Crystal; Symmetry; Case; Method; Remark; Result
PbTiS₃; Pm-3m; -; HSE06; -; cell volume per atom 21.3 Å3/atom
TlAgSe; P4/nmm; -; HSE06; -; "energy at which optical absorption first reaches 10 per micrometre 1.530 eV; reflectance R at λ = 589 nm 34.30 %; real part of the complex refractive index at 589 nm 3.670; extinction coefficient κ (λ = 589 nm) 0.731; real part of the complex refractive index at 193 nm 1.773; extinction coefficient κ (λ = 193 nm) 1.893"
FeNi₄Pt; Amm2; -; PET-OMat-S (machine-learned potential); -; elastic Debye temperature θ_D 415.3 K
Ti₄SnSb; P-6m2; (1+1) SL; AM05; doubtful: it includes the strain energy of another functional's geometry; formation enthalpy -0.42 eV/atom
LaGdTa2O8; P2; 1 + 1 superlattice; MACE-MPA-0 (machine-learned potential); -; "arithmetic mean of the Voigt and Reuss shear moduli 58.39 GPa; VRH-averaged elastic modulus E 152.6 GPa; highest zone-center phonon frequency of the computed cell 755.9 1/cm; polycrystalline Poisson's ratio ν (Hill average) 0.306; longitudinal sound velocity v_l (polycrystalline) 5.106 km/s; transverse sound velocity v_t of the polycrystalline aggregate 2.697 km/s"
LaRuIrAsSi; P4mm; (1+1) SL; MACE-MPA-0 (machine-learned potential); -; formation enthalpy -0.89 eV/atom
Pt2Pd2SiGe; P4/nmm; 2 + 2 superlattice; LDA; doubtful: it includes the strain energy of another functional's geometry; formation enthalpy -0.51 eV/atom
MgCo₂Zn₃Si₂; P3m1; -; MACE-MPA-0 (machine-learned potential); -; formation enthalpy -0.25 eV/atom
TaNbMo₂C₂; P3m1; -; PET-OMat-S (machine-learned potential); -; formation enthalpy -0.37 eV/atom
Mn₂Cu₅Ni₅; Pmm2; (1+1) SL; r2SCAN; not the ground state; "mean density of states in a window of roughly ±0.4 eV centred on E_F 0.664 states/eV per atom; spin polarization ratio near the Fermi energy -43.94 %; largest on-site spin moment 3.869 μB"
CrMoP₂; P-3m1; (3+3) SL; HSE06; -; mean density of states in a window of roughly ±0.4 eV centred on E_F 0.334 states/eV per atom
Hf3Pt2Ni; P21/m; -; SevenNet-l3i5 (machine-learned potential); -; bulk elastic modulus 150 GPa